Compound	Space group	Case	experimental value	Method	Remark	Result
Cd3MgSeTe3	R3m	+1.2% shear strain between [11-20] and [0001]	-	PBEsol	without LO-TO splitting	ω_max(Γ) 249 cm^-1
AgLuSe2	P2/m	-	-	vdW-DF2	doubtful: it includes the strain energy of another functional's geometry	ΔHf -1.15 eV atom⁻¹
WCaS4	I4_1/a	-	-	PBEsol	-	θD from elastic constants 208.7 K
Cd2ZnSSe2	Imm2	-	-	PBEsol	without LO-TO splitting	ω_max(Γ) 272 cm^-1
IrTa3	Pm-3n	-	band gap 0 eV (A15, a metal, no gap)	HSE06	-	theoretical bandgap energy 0.00 eV
HfZnCu2S4	I-42m	+1.6% biaxial strain in the (001) plane	-	PBEsol	-	theoretical smallest valence-to-conduction band gap at the same k-point 1.195 eV
GaPtLa	P6_3/mmc	-	-	r2SCAN	-	bulk resistivity × MFP, c direction 10.98 10⁻¹⁶ Ω m²
Ga7NAs6	R3m	-	-	r2SCAN	-	D_calc 5.351 g cm⁻³; average nearest-neighbor distance 2.342 Å; lattice parameter a 3.912 Å; unit-cell parameter c 66.83 Å; average As-site bond length (4 nearest neighbors) 2.425 Å
Zn2CaBaGe2	P-3m1	on the lattice of BaCaZn2Sn2	-	PET-OMat-S (machine-learned potential)	doubtful: it relaxed to a cell whose proportions differ from the given one's by over 8%	min. optical phonon freq. at Γ (imag. as negative) 21.41 cm^-1
matlockite-type BaFCl	P4/nmm	+2.4% shear strain between [001] and [110]	-	HSE12s	-	min. optical phonon freq. at Γ (imag. as negative) 81.63 cm^-1
WBaF6	Fm-3m	-1% uniaxial strain along [001]	-	optB88-vdW	doubtful: the average over energy may be far from the value at the Fermi level itself, and can even change the other way	electronic density of states near the Fermi level (within about 0.2 eV) 1.937 states/eV per atom
CsGaSe2	C2	-	-	DD-PBE0	-	theoretical bandgap energy 4.30 eV
AgRbS	P-6m2	-	-	r2SCAN	-	conduction-band effective mass 0.13 mₑ
PtRh2Ir	I-4m2	-	-	r2SCAN	-	ab-plane electron-phonon resistivity at 300 K 7.517 μΩ cm; phonon-induced electrical resistivity in the c direction at 300 K 8.849 μΩ cm; electron-phonon interaction constant lambda 0.435; average distance an electron travels between collisions at 300 K 6.237 nm
PbSnPt2	P-6m2	-	-	r2SCAN	-	electronic density of states near the Fermi level (within about 0.4 eV) 0.405 states/eV per atom; highest zone-center phonon frequency of the computed cell 176.7 cm^-1; E_mix (ref. PtSn and PtPb, both P63/mmc) 15.29 meV atom⁻¹
BaLaNO	R3m	+0.5% biaxial strain in the (10-10) plane	-	HSE06	-	min. optical phonon freq. at Γ (imag. as negative) 55.45 cm^-1